Task: estimate the r2SCAN+rVV10 result for the (12-1) surface of Nd2AlTiO5N [P21/m].
Answer: surface energy σ 1.76 J/m^2

Q: What does DFT (r2SCAN) give for a (11-21)-oriented surface of Cr3C2N [P-62m] (no spin)?
A: The surface energy σ is 3.45 J/m^2.

Task: estimate the DFT (r2SCAN) result for a (010)-oriented surface of CaF2 [Pnma].
Answer: surface energy σ 0.74 J/m^2
In experiments on CaF2 (fluorite, Fm-3m), the surface energy is 0.45 J/m² (controlled cleavage).

Q: What does r2SCAN+rVV10 give for a (201)-oriented surface of SbAsTe3 [C2/m]?
A: The surface energy σ is 0.22 J/m^2.

Q: What does DFT (r2SCAN) give for the (10-10) surface of HfZr3N4 [P-3m1]?
A: The surface energy σ is 2.14 J/m^2.

Q: What does DFT (r2SCAN) give for the (20-23) surface of Sc2Tc3Ru [P63/mmc]?
A: The surface energy σ is 2.51 J/m^2.

Q: What does r2SCAN+rVV10 give for the (11-20) surface of Sc3In3Te4I4 [R3m]?
A: The surface energy σ is 0.10 J/m^2.

Task: estimate the DFT (r2SCAN) result for a (103)-oriented surface of Y2O2Te [I4/mmm].
Answer: surface energy σ 0.80 J/m^2

Task: estimate the r2SCAN+rVV10 result for the (010) surface of Ga2SbAs [Pna21].
Answer: surface energy σ 0.67 J/m^2

Q: What does DFT (r2SCAN) give for a (100)-oriented surface of CoNiBe2 [P4/mmm] (no spin)?
A: The surface energy σ is 2.99 J/m^2.

Task: estimate the DFT (r2SCAN) result for a (10-10)-oriented surface of Ti2TlC [P63/mmc].
Answer: surface energy σ 1.80 J/m^2

Task: estimate the r2SCAN+D4 result for a (001)-oriented surface of Ti2OTe2 [I4/mmm].
Answer: surface energy σ 0.13 J/m^2